DFT results

Task: estimate the r2SCAN meta-GGA result for a (11$\bar{2}$0)-oriented trigonal Zn$_2$MgP$_2$ surface (P$\bar{3}$m1) (3.9 Å thick film).
Answer: calculated lowest direct bandgap 1.900 eV